{"formula": "AuNiPdSn", "sg": "P3m1, no. 156", "xc": "WC", "calculated band gap [eV]": 0.00}
{"formula": "Na2TaNbO6", "sg": "Pmm2, no. 25", "case": "(2,2) superlattice", "xc": "r2SCAN meta-GGA", "energy of formation [eV/atom]": -2.84}